Calculated properties

DD-RSH-CAM predicts that Sn_W in monoclinic WO3 [P21/c, #14] (remark: this charge state isn't settled) has a nearest-neighbour Sn–O distance, charge state +2 of 1.90 Å, a Δr(Sn) from the lattice site, q = +2 of 0.66 Å, a nearest-neighbour Sn–O distance, charge state -2 of 1.96 Å, a Δr(Sn) from the lattice site, q = -2 of 0.10 Å, a nearest-neighbour Sn–O distance, charge state -3 of 1.95 Å and a Δr(Sn) from the lattice site, q = -3 of 0.12 Å.

CCSD(T)//ωB97X-D3(BJ) gives the gas-phase dissociative electron attachment e⁻ + HfMeCl → HfMe⁻ + Cl (remark: not checked against measurements; spin-contaminated) a thermochemical reaction threshold ΔE(0 K) of 5.02 eV.

LAK on r²SCAN geometries predicts that an O atom (neighbours Zn at 1.86 Å (which has 4 O), Zn at 1.89 Å (4 O), In at 2.05 Å (3 O); 3.53 Å from the defect) at an O vacancy (charge +1; the missing O was bonded to 2 In and 2 Zn; nearest metals In at 2.0 Å, Zn at 2.1 Å, In at 2.2 Å, Zn at 2.6 Å and Ga at 3.6 Å) in amorphous In-Ga-Zn-O (In:Ga:Zn = 5:1:6) (remark: a learned potential made the glass; this form is never the stable one in HSE06) has a s-orbital spin population in the atom's PAW sphere of 0.003 electrons and a p-orbital spin population in the atom's PAW sphere of 0.051 electrons.

DD-RSH-CAM predicts that As on Zr's site in Pb2ZrTiO6 [R3m] has a nearest-neighbour As–O distance, charge state +1 of 1.77 Å, a Δr(As) from the lattice site, q = +1 of 0.28 Å, a nearest-neighbour As–O distance, charge state -1 of 1.77 Å and a Δr(As) from the lattice site, q = -1 of 0.36 Å.

PBEsol on r²SCAN+rVV10 geometries gives a freestanding HfO2 membrane with (111) faces and 8 cation layers, derived from the monoclinic P21/c polymorph (H2O uptake: 4 per 49 Å² per face) (remark: the same calculation in r2SCAN+rVV10 missed its lab check) a surface energy (mean of both faces, relative to the crystal and free H2O at 0 K) of -0.24 J/m^2 and an integral adsorption energy per H2O, starting from the uncovered film (negative for exothermic uptake) of -1.244 eV.

r²SCAN on r²SCAN+rVV10 geometries predicts that reacted CH2 (turned into CH3 (with H from the slab, on O)) on (0001)-oriented α-Al2O3 with its surface hydroxylated to 15.3 bridging OH per nm² (θ = 0.73 nm⁻²) (remark: other products may be lower) has a vacuum level (VL) shift due to the adsorbate, referenced to the adsorbate-free surface of 0.04 eV.

ωB97M-V/C-PCM//B3LYP-D4 gives the aqueous cleavage of the Si-O bond of Si(OH)3-OSi(OH)3 (a cluster model of SiO2) by water (helped by H3PO4) (3 further explicit waters, etchant at 1 mol/L, associative path) (remark: this method missed its lab check; in ωB97M-V/SMD it lies below a neighboring minimum, so is no barrier from that side) a ΔG of TS2 vs. separated reactants (H transfer, 25 °C) of 86.6 kJ/mol.

ωB97M-V//ωB97X-D3(BJ) predicts that the gas-phase dissociation PH2(NMe2)⁺ → PH2 + NMe2⁺ (remark: not checked against measurements; a ground state's spin is unsure; the ion is taken intact, though it has a lower isomer) has a 0 K dissociation energy of 3.81 eV.

scalar-relativistic ωB97M-V predicts that the isolated neutral Ca–Re diatomic system (most stable electronic state found, E = 0 for the dissociated atoms) (remark: not checked against measurements; lacks spin-orbit coupling, which matters here) has a V(r = 1.6 Å) of 9.367 eV, a V(r = 1.8 Å) of 3.915 eV, a V(r = 2 Å) of 1.830 eV, a V(r = 2.2 Å) of 1.040 eV and a V(r = 2.4 Å) of 0.805 eV.

r²SCAN on r²SCAN+rVV10 geometries predicts that a C atom (bonded to H and 2 C, and to 2 W of the surface; one of 2 alike) of intact adsorbed pyrrole on clean W(110) (θ = 0.88 nm⁻²) has a ground-state QTAIM charge of C of -0.36 e, a final-state partial charge on C from Bader analysis, including the charge of the core hole of -1.20 e and a Bader electron gain ΔN of the adsorbate in response to core ionization (overestimates the transferred charge) of 0.81.

r²SCAN gives an O atom (bonded to 2 In and 1 Ga; 3.05 Å from the defect) at interstitial H (charge +1; as a hydroxyl; nearest metals Ga at 2.4 Å, Ga at 2.5 Å, In at 2.5 Å, In at 2.6 Å and Ga at 3.1 Å) in a-InGaO (In:Ga = 1:1) (remark: not checked against measurements; a learned potential made the glass; without the cell's charged background, about 0.2 eV higher per unit of positive charge; with the core hole its sign may differ) an O 1s binding energy shift in the initial-state approximation, relative to the O mean in the pristine film of 0.63 eV and a ΔE_B(O 1s, initial state) with respect to the same site in the defect-free cell of 0.08 eV.

r²SCAN with spin–orbit coupling predicts that D022 HfGa3 [I4/mmm, #139] (remark: not checked against measurements) has an aa component of the squared intraband plasma frequency, (ħω_p,aa)² of 32.4 eV² and a squared Drude plasma frequency (ħω_p)² along c of 26.5 eV².